First-principles data

Cu₅NiCo₂ in I4/mmm; DFT (PBEsol); formation energy: 0.17 eV atom⁻¹
Sr₅TeS₃Se in Cm; SevenNet-0 (machine-learned potential); formation energy: -2.03 eV atom⁻¹
Sn₄Pb₂SiC in I4̄; MS2 (remark: doubtful: it includes the strain energy of another functional's geometry); formation energy: 0.45 eV atom⁻¹
Li2BrClF8 in P-4; r²SCAN+D3(BJ)-ATM (remark: doubtful: it relaxed to a cell whose proportions differ from the given one's by over 8%); formation energy: -1.60 eV atom⁻¹
ZrAuCd₄ in P6/mmm; PET-OMAD-S (machine-learned potential); formation energy: -0.13 eV atom⁻¹
Ti₄Pt₄In₂BiSb in I4̄; hybrid DFT (HSE06); formation energy: -0.86 eV atom⁻¹
Y₅B in R3̄m; hybrid DFT (HSE06); formation energy: 0.05 eV atom⁻¹
Sn₃As₄ in P4̄3m; DFT (r2SCAN); formation energy: -0.07 eV atom⁻¹
VAgAl₂ in P4/mmm; hybrid DFT (HSE06); formation energy: -0.20 eV atom⁻¹
ZnScAsSe in R3m; RPA@r²SCAN; formation energy: -0.89 eV atom⁻¹
Ni₂In in Fd3̄m; DFT (PBEsol); formation energy: -0.05 eV atom⁻¹
KNa₅H₄F₂ in Cmmm; AM05 (remark: doubtful: it includes the strain energy of another functional's geometry); formation energy: -0.95 eV atom⁻¹
ilmenite-type CuVO₃ in R3̄; DFT (r2SCAN); formation energy: -1.96 eV atom⁻¹
LaPdGa₂Si in I4mm; r²SCAN+rVV10+SOC; formation energy: -0.81 eV atom⁻¹
RbScCdF₆ in P312; PET-MAD-S 1.6 (machine-learned potential); formation energy: -3.42 eV atom⁻¹
YTiNO₂ in I2₁2₁2₁; DFT (PBEsol); formation energy: -2.79 eV atom⁻¹
Cd4Zn4S7Se in P3m1; DFT (PBEsol); formation energy: -0.69 eV atom⁻¹
CdSc₃O in Pm3̄m; DFT (r2SCAN); formation energy: -1.54 eV atom⁻¹
TiRuRhSn in F4̄3m; PET-MAD-S 1.6 (machine-learned potential); formation energy: -0.68 eV atom⁻¹
Ca₂MgO₃ in P3̄m1; hybrid DFT (HSE06); formation energy: -2.89 eV atom⁻¹
Ta₂GaB in P6₃/mmc; SCAN; formation energy: -0.48 eV atom⁻¹
RbSbO₂ in C2/c; r²SCAN+D3(BJ)-ATM (remark: doubtful: it includes the strain energy of another functional's geometry); formation energy: -1.66 eV atom⁻¹
ScPt2 in I4/mmm; BLYP; formation energy: -1.04 eV atom⁻¹
K₂Tl₃InCl₆ in C2; PET-OMAD-S (machine-learned potential); formation energy: -1.27 eV atom⁻¹
Ti₂S₃Se in Pm; rVV10; formation energy: -1.36 eV atom⁻¹
Ti2SnO6 in P-31m; hybrid DFT (HSE06); formation energy: -2.65 eV atom⁻¹
SnGe₈Si₃ in Pmm2; DFT (PBEsol); formation energy: 0.03 eV atom⁻¹
K2TeI6 in Fm-3m; DFT (PBEsol); formation energy: -0.93 eV atom⁻¹
NbVF6 in I4/mmm; DFT (r2SCAN); formation energy: -3.19 eV atom⁻¹
BaGeF6 in Fm-3m; DFT (LDA); formation energy: -3.30 eV atom⁻¹
Pd₂SiGeS₈ in P1̄; r²SCAN+rVV10 (remark: doubtful: it includes the strain energy of another functional's geometry); formation energy: -0.48 eV atom⁻¹
AuBiOTe in P4/nmm; DFT (PBEsol); formation energy: -0.53 eV atom⁻¹